First-principles data

According to DFT-HSE06, Cl on C's site next to vanadium (V, which isn't a vacancy) on Si's site in 4H-SiC in P63mc (on the hexagonal site of C and the hexagonal site of Si, net spin 2 μB at charge 0 and 3 μB at charge -1, in a metastable form at charge 0) (remark: the spin is unsure; depends on the cell's size; such barriers missed their lab check, and real ones can be far lower) has a classical activation energy for electron capture at charge 0, from the CC diagram of 0.00 eV and a Marcus barrier for conduction-band electron capture by the 0 charge state of 0.00 eV.
According to ωB97M-V//r2SCAN+rVV10, the reaction SiCl2(g) + H* → SiHCl2* (insertion in a surface bond) at a surface Ge atom on H/Ge(111) (1.25 nm² surface cell) (remark: not checked against measurements) has an adsorption energy prior to reaction, negative for binding of -0.32 eV and an E(product) − E(separated reactants) of -1.90 eV.
According to DFT-HSE06, a native phosphorus interstitial in indium(III) phosphide (total magnetic moment 0 μB for q = +1 and 1 μB for q = 0) (remark: one vibration describes it poorly; from an extrapolated curve; such barriers missed their lab check, and real ones can be far lower) has a Marcus barrier for conduction-band electron capture by the +1 charge state of 0.08 eV.
According to rev-vdW-DF2, outward hopping of F at the Si termination of PtSi(011) (cell axes ordered b < a < c, 5.1 atoms/nm² of F (4 per cell), weakest-bound adatom, from the most stable site no deeper than 2.37 Å out to the most stable surface site, remaining adatoms on the surface) (remark: not checked against measurements; the saddle leads to a state with a displaced host atom) has a zero-point-exclusive overall barrier height of 1.54 eV, a zero-point vibrational energy (ZPVE) correction to the barrier height of -0.01 eV and a pre-exponential factor at 300 °C of 4.2e+12 s⁻¹.
According to rev-vdW-DF2, the band of the rock of CH3 bonded to In (the higher in wavenumber of 2 such; one mode per cell) at the reacting site after the step InMe3 → InMe2* + Me* on clean Ru(0001) (cell area 1.0 nm²) (remark: such values missed their lab check in r2SCAN+rVV10; the product may have lower forms) has a wave number (harmonic) of 703 1/cm.
According to DFT-r2SCAN, an O atom (bonded to 4 In; 2.99 Å from the defect) at interstitial H (charge +1; as a hydroxyl; nearest metals In at 2.7 Å, In at 2.7 Å, In at 2.8 Å, Ga at 3.0 Å and Ga at 3.4 Å) in a-InGaO (In:Ga = 1:1) (remark: such values missed their lab check; a learned potential made the glass) has a ¹⁷O C_Q of 1.66 MHz and an asymmetry parameter η of the electric field gradient tensor of 0.73.
According to DFT-r2SCAN, Cd migration by the vacancy mechanism in TiN in Fm-3m (on Ti's site, paired with a vacancy of Ti) has a QTAIM charge of Cd in the ground-state configuration of 1.11 e, a magnetic moment of Cd in the lowest-energy state of 0 μ_B, a relaxation volume in the lowest-energy state of 3.9 Å^3 and a minimum Cd-N distance in the ground state of 2.24 angstrom.
At the HSE06 on r2SCAN geometries level, an H atom (neighbours Ga at 1.62 Å (which has 4 O), In at 2.17 Å (5 O); nearest O at 2.62 and 2.71 Å) at an O vacancy holding two H (charge 0; as two H on metals; the missing O was bonded to 3 In and 1 Ga; nearest metals Ga at 1.8 Å, In at 2.3 Å, In at 2.4 Å, In at 2.5 Å and In at 3.6 Å) in amorphous oxide with a metal composition of In:Ga:Zn = 10:1:1 (remark: such values missed their lab check, which had only other elements; a learned potential made the glass; includes a lasting rearrangement of the glass) shows a ²H QCC (C_Q) of 0.072 MHz and an asymmetry parameter η of the electric field gradient tensor of 0.10.
At the r2SCAN on r2SCAN+rVV10 geometries level, a surface O atom (bonded to H and Al; accepting an H bond from O; level with the adsorbate-free surface's top heavy atom; one of 2 alike) beside reacted Hf(NMe2)4 (turned into C8H26HfN4 (with H2 from the slab, on O)) on AlN(0001) with 75% OH and 25% H$_2$O on the top-layer Al sites (at a coverage of 1.00/nm²) (remark: the slab has an unscreened polarization field; the surface is metastable, as it has a lower form; other products may be lower) shows a ground-state Bader charge of O of -1.46 e, a final-state Bader charge of O, including the core-hole charge of -0.88 e and a range (max − min) of O 1s shifts over like atoms in the initial-state approximation of 0.16 eV.
At the r2SCAN+rVV10 level, a shorted capacitor of polar (Pca21) Hf0.5Zr0.5O2 (001) between Cr(110) electrodes (8 cation planes thick, ordered alloy, bcc Cr strained to fit the film, abrupt single-domain model, polarization counted from cubic fluorite) (remark: not checked against measurements) shows a mean out-of-plane polar shift between the cation and anion sublattices in the bulk of 0.29 angstrom.
At the PBEsol on r2SCAN geometries level, aluminum-site niobium in cubic nickel monoaluminide in Pm-3m, #221 (remark: not checked against measurements) shows a solution energy of Nb relative to bulk Nb and bulk Al of 1.51 eV.
At the DFT-r2SCAN level, an O atom (bonded to 2 Ga and 1 Zn; to 2 Ga and 2 Zn without the defect; 2.56 Å from the defect) at an O vacancy (charge 0; the missing O was bonded to 3 Ga; nearest metals Ga at 1.4 Å, Ga at 1.5 Å, Ga at 2.8 Å, Ga at 3.4 Å and Ga at 3.6 Å) in a-GaZnO (Ga:Zn = 2:1) (remark: not checked against measurements; a learned potential made the glass; includes a lasting rearrangement of the glass; with the core hole its sign may differ) shows an initial-state O 1s core-level shift (CLS) from the mean O binding energy in the defect-free film of -0.25 eV and an initial-state O 1s core-level shift (CLS) from the same atom's binding energy in the pristine structure of -0.21 eV.